{"formula": "the aqueous conversion of [Sr(C3H2O4)(H2O)7] (square antiprismatic, singlet, ligand bound by 1 carboxyl O) to [Sr(C3H2O4)(H2O)6] (square antiprismatic, singlet, ligand bound by 2 carboxyl O)", "case": "balanced by liquid water; ligand, in any protonation state: malonate", "xc": "ωB97M-V/SMD//B3LYP-D4 with no outer waters", "remark": "not checked against measurements", "standard Gibbs energy difference (products − reactants) at 25 °C [kJ mol⁻¹]": -4.5}